Calculations on HgBeSe2 in I-42d, No. 122 with r2SCANh yield a calculated E_g (direct) of 1.92 eV, a calculated band gap with SOC of 1.83 eV, a ρ of 6.86 g/cm^3 and an energy relative to competing phases of 26 meV/atom.
With HSE06, we obtain for Gd2HfO5 in Cmcm, No. 63 a calculated E_g (direct) of 5.59 eV and a calculated band gap with SOC of 5.41 eV.